First-principles data

According to r²SCAN, cleavage through a sheet of Fe on Al sites in the (10-10) plane of AlN (space group P63mc) (wurtzite structure, 1.62 Fe per nm² or 1 per 4 primitive cells of the plane, neutral cell, cut between atomic planes 1.79 Å apart, with Al and N outermost on both sides, with Fe on the relaxed surface after cleaving) has a Bader charge on Fe of 1.40 e, a d_min(Fe-N) of 1.814 angstrom, a height h_Fe above the highest host surface atom of 0.03 angstrom and a Fe magnetic moment of 3.76 Bohr magnetons.